Simulation summary

amorphous InGaZnO4, O atom (bonded to 1 In, 1 Ga and 2 Zn; 3.47 Å from the defect) at an O vacancy (charge 0; the missing O was bonded to 2 In, 1 Ga and 1 Zn; nearest metals In at 2.1 Å, Zn at 2.2 Å, In at 2.3 Å, Ga at 2.4 Å and Zn at 3.3 Å) by r2SCAN (remark: not checked against measurements; a learned potential made the glass; with the core hole its sign may differ) -> initial-state O 1s binding-energy shift (relative to its element's mean in the defect-free film) 0.32 eV, initial-state O 1s binding-energy shift (relative to the same atom without the defect) -0.33 eV